First-principles data

Calculations on F-adsorbed RhSi(011) (MnP-type, Si-terminated, axes b < a < c) (supercell area of 1.58 nm²) with rev-vdW-DF2 (remark: the surface itself rearranges; at best metastable in rev-vdW-DF2; lies above a mixture of thinner and denser layers in rev-vdW-DF2; may be far too high, as forms that rebuild the surface were set aside) yield a surface work function at 13.9 adsorbates/nm² of 6.98 eV, a q_Bader per adsorbate (average, 13.9 nm⁻²) of -0.83 e, a surface work function at 15.2 adsorbates/nm² of 7.19 eV and a q_Bader per adsorbate (average, 15.2 nm⁻²) of -0.82 e.